Computed values

When C2BrNO [P-1] (at 4.5 GPa) is calculated with HSE06+D3, the lattice parameter a is 3.648 Å, the cell parameter along the b axis is 6.613 Å, the lattice parameter c is 6.989 Å, the density is 2.951 g/cc, the mean NN distance is 1.312 Å and the shortest O–X distance (X in the first shell) is 1.193 Å.
When ordered Cs0.5K0.5LiTe [#164] is calculated with PBEsol+D3(BJ), the calculated electronic band gap is 2.48 eV.
We ran r2SCAN meta-GGA on Zn2MgO3 [#139] (under 6 GPa pressure) and found that its lattice parameter a is 2.977 Å, its lattice parameter c is 12.62 Å, its density is 6.027 g/cc, its mean NN distance is 2.094 Å, its shortest O–X distance (X in the first shell) is 2.082 Å and its first-shell O bond distance (max.) is 2.120 Å.
When Sn2ZnFeO6 [#146] is calculated with HSE06 hybrid DFT, the highest spin magnetic moment among all atomic sites is 3.769 μ_B.
When Cd4SSe3 [R3m] (+2% biaxial strain in the (0001) plane, other dimensions held) is calculated with HSE06 hybrid DFT (remark: without LO-TO splitting), the top zone-centre optical mode is 263 1/cm.
We ran DFT (PBEsol) on Zn6S3Se2Te [#160] and found that its elastic stiffness constant C33 is 126.9 GPa, its elastic stiffness constant C44 is 25.16 GPa, its νH is 0.306, its aggregate compressional wave velocity VP is 4.645 km/s, its polycrystalline transverse sound velocity is 2.458 km/s and its elastic Debye temperature θD is 293.6 K.
We ran PET-OMat-S (machine-learned potential) on AlGa2PSb2 [#156] (+1% biaxial strain parallel to (10-10)) and found that its energy difference ΔE with respect to the unstrained lattice is 1.739 meV per atom and its average of the two in-plane principal stresses (tension taken as positive) is 1.034 GPa.
When Ir3Ti2La [#123] is calculated with HSE06 hybrid DFT, the cell volume per atom is 17.0 Å³/atom.